First-principles data

With HSE06 hybrid DFT, we obtain for Sb2IrCoO6 [P4mm] a total magnetic moment per atom of 0.10 μB per atom.

Calculations on NdFeO3 (neodymium orthoferrite) [Pm-3m] (at 5 GPa) with DFT (PBEsol) (remark: not the ground state) yield a total magnetic moment per atom of 1.18 μB per atom.

With PBE+D3(BJ), we obtain for HfVS4 [P-6m2] (spins alternating (10-10) planes) a total magnetic moment per atom of 0.00 μB per atom.

With DFT-LDA, we obtain for D03 Mn3Ge (remark: doubtful) a total magnetic moment per atom of 0.28 μB per atom. Experiment gives Mn3Ge (D0_22, I4/mmm) a saturation moment per atom of 0.23 μB (298 K, composition Mn3.4Ge).